{"formula": "VP2 (vanadium diphosphide)", "sg": "C2/m", "case": "r²SCAN geometry, b < c < a setting", "xc": "LAK", "vF (Fermi-surface average) [×10⁵ m/s]": 3.35}
{"formula": "Mg2Pd", "sg": "Fd-3m", "case": "relaxed using the r2SCAN functional", "xc": "r2SCAN+SOC", "vF (Fermi-surface average) [×10⁵ m/s]": 6.39}